Computed values

| Formula | Space group | Theory | Remark | Result |
|---|---|---|---|---|
| ilmenite-type MnO3Zn (0001) surface | - | band alignment (HSE06, as a correction to r2SCAN+rVV10) | - | lower of the HSE06 electron and hole injection barriers from CdTe 0.36 eV; HSE06 valence band offset (hole barrier) from CdTe at the most stable surface 1.45 eV; E_CBM − E_CBM(CdTe) for the most stable facet in HSE06 0.36 eV |
| rhombohedral tricalcium tungstate (11-20) surface | R-3 | band alignment (HSE06, as a correction to r2SCAN+rVV10) | from the mean of two faces 0.8 eV apart; about 0.6 eV less on a face of like energy | lower of the HSE06 electron and hole injection barriers from CdTe 0.52 eV; HSE06 valence band offset (hole barrier) from CdTe at the most stable surface 0.52 eV |
| Rh2O3(II)-type diindium trioxide (100) surface | - | band alignment (HSE06, as a correction to r2SCAN+rVV10) | about 1.4 eV less on a face of like energy | lower of the HSE06 electron and hole injection barriers from CdTe -0.27 eV; E_CBM − E_CBM(CdTe) for the most stable facet in HSE06 -0.27 eV |